Computed values

tetragonal F2 Ge1 Mn2 Te2 in No. 115
functional: r2SCAN meta-GGA
Mn 3d electron count per atom (filled states): 5.3
band center ε_3d − E_VBM of occupied Mn states: -3.80 eV
Ge 4s electron count per atom (filled states): 1.9
band center ε_4s − E_VBM of occupied Ge states: -7.58 eV
Ge 4p electron count per atom (filled states): 2.0
band center ε_4p − E_VBM of occupied Ge states: -3.61 eV

orthorhombic Cu6 Ni6 Sc1 in No. 71
functional: r2SCAN meta-GGA
energy width ΔE of the hyperbolic window: 0.00 eV
average interband contribution to Im(ε) in the 800–2500 nm range: 46